Simulation summary

[r²SCAN+rVV10] 1T-palladium diselenide: ρλ figure of merit along the worst transport axis = 17.5 ×10⁻¹⁶ Ω m²
[r²SCAN+rVV10] C7H8BBrO3 [P-1]: nearest-neighbour bond length d(H–O) = 0.97 Å, nearest-neighbour bond length d(C–H) = 1.08 Å, nearest-neighbour bond length d(B–O) = 1.36 Å, nearest-neighbour bond length d(C–O) = 1.36 Å, NN C–C separation = 1.38 Å, nearest-neighbour bond length d(C–Br) = 1.91 Å
[DFT-r2SCAN] orthorhombic B1 O1 Ti3 [No. 63]: Drude plasma frequency = 3.06 eV, v_F,rms = 2.60 ×10⁵ m/s, λ × ρ_0 = 14.7 ×10⁻¹⁶ Ω m², minimum plasma frequency = 2.76 eV, maximum Drude plasma frequency = 3.48 eV, ρ × λ (best axis) = 11.2 ×10⁻¹⁶ Ω m²
[r²SCAN+rVV10] monoclinic I8 Na2 Pa1 [No. 12]: average atomic basin volume of sodium from Bader analysis = 11.1 Å^3, average atomic basin volume of protactinium from Bader analysis = 20.8 Å^3, average atomic basin volume of iodine from Bader analysis = 52.0 Å^3
[r²SCAN+U] monoclinic Br6 Ce1 Ga1 In2 [No. 14]: ⟨q_Bader⟩(Ce) = 1.98 e, ⟨q_Bader⟩(In) = 0.76 e, ⟨q_Bader⟩(Ga) = 0.70 e, ⟨q_Bader⟩(Br) = -0.70 e
[r²SCAN+U] RbTlNpF6 [P-31c]: nearest-neighbour bond length d(Np–F) = 2.17 Å, nearest-neighbour bond length d(Tl–F) = 2.79 Å, nearest-neighbour bond length d(Rb–F) = 2.86 Å
[r²SCAN+rVV10] Na3PaNp2Se6 [C2/m]: mean atomic volume = 26.2 Å^3/atom
[DFT-r2SCAN] rhombohedral Mg2 Ni3 Rh1 [No. 166]: ε′(633 nm) = -8.4, Im(ε) at 633 nm = 19
[r²SCAN+rVV10] cubic Cl6 Hg2 Pa1 Tl1 [No. 225]: average atomic basin volume of thallium from Bader analysis = 31.5 Å^3, average atomic basin volume of mercury from Bader analysis = 49.3 Å^3, average atomic basin volume of protactinium from Bader analysis = 17.5 Å^3, average atomic basin volume of chlorine from Bader analysis = 34.3 Å^3
[DFT-r2SCAN] Sc3Ru4In [R-3m]: ε′(633 nm) = 1.7, Im(ε) at 633 nm = 8.2
[r²SCAN+rVV10] triclinic C12H9ClMnN8 [No. 2]: effective mass m_n* for electrons 11° away from [111] = 9.0 m_0, effective mass m_n* for electrons 24° away from [11−1] = 23 m_0
[DFT-r2SCAN] Rh3S8 [P21/c]: Drude plasma frequency = 1.63 eV, v_F,rms = 2.29 ×10⁵ m/s, λ × ρ_0 = 47.5 ×10⁻¹⁶ Ω m², minimum plasma frequency = 1.33 eV, maximum Drude plasma frequency = 1.79 eV, ρ × λ (best axis) = 42.5 ×10⁻¹⁶ Ω m²